First-principles data

1. LiCrGe$_2$O$_6$ (#15), (001) surface, film 5.1 angstroms in thickness: DFT (r2SCAN) total magnetic moment per atom 0.3 μ_B/atom